Simulation summary

We ran PBEsol on SiSnGe2O8 (P2/m) and found that its average distance from the Si site to its 6 nearest neighbors is 1.830 Å.
When SnSiS2Se2 (P2/m) is calculated with PBE+D3(BJ), the average distance from the Si site to its 6 nearest neighbors is 2.449 Å.
When SiGeO4 (P2_1/c) is calculated with PBE, the average distance from the Si site to its 6 nearest neighbors is 1.813 Å.